DFT results

OsTaZr in Imma, #74 by r2SCAN => crystal density 13.90 g/cc, E$_{hull}$ (compound itself excluded from the hull) 12 meV per atom, atomization energy per atom 7.71 eV atom⁻¹, electronic density of states at the Fermi level N(E$_{F}$) 0.73 per eV per atom
BaHgS$_{2}$ in Pmc2$_{1}$, #26 by HSE06 => computed direct gap E$_{g}$^dir 2.04 eV
ordered ZnTe$_{0.8}$S$_{0.2}$ in Imm2, #44 by HSE06 => computed direct gap E$_{g}$^dir 2.00 eV
UMn in Fd-3m, (311) surface by r2SCAN => surface formation energy 2.15 J m⁻²
Cs4Rb2O in P21/m, (10-1) surface by r2SCAN => surface formation energy 0.06 J m⁻²
ordered In$_{0.75}$Ga$_{0.25}$P in P$\bar{4}$3m, #215, temperature: 300 by HSE06 => lattice thermal cond. κ$_{latt}$ ∥ c (T = 300 K, HSE06, Boltzmann eq.) 54.56 W/mK
PtSb$_{2}$Zr$_{6}$ in P$\bar{6}$2m, #189 by r2SCAN => crystal density 8.26 g/cc, E$_{hull}$ (compound itself excluded from the hull) -46 meV per atom, atomization energy per atom 5.81 eV atom⁻¹, electronic density of states at the Fermi level N(E$_{F}$) 0.65 per eV per atom
MgMo2O4 in Fd-3m by Boltzmann equation in r2SCAN+U => κ$_{C}$/(κ$_{P}$ + κ$_{C}$) at T = 300 K (r2SCAN+U phonon BTE) 1.59 %, mean phonon Γ/ω at 300 K (r2SCAN+U BTE) 0.50 %
Co$_{2}$NNb$_{4}$ in Fd$\bar{3}$m, #227 by r2SCAN => maximum local moment m$_{max}$ 1.41 Bohr magnetons, magnetic polarization J 0.36 T, absolute spin polarisation at the Fermi level 74 %, E(lowest non-FM order) − E(FM) 42 meV per magnetic atom
MnO$_{5}$V$_{2}$ in Cmcm, #63 by r2SCAN+U => MFP above which phonons contribute half of κ$_{L}$ at 300 K from the Boltzmann transport equation with r²SCAN+U 58.6 nm, r2SCAN+U BTE 4ph share of heat-carrying phonon scattering at T = 300 K 6.3 %
ordered GaSb$_{0.25}$P$_{0.75}$ in P$\bar{4}$3m, #215, (110)-oriented surface by r2SCAN => surface formation energy 0.71 J m⁻²
ordered ZnTe$_{0.8}$Se$_{0.2}$ in P3m1, #156 by r2SCAN => net magnetic moment μ 0.00 μB/atom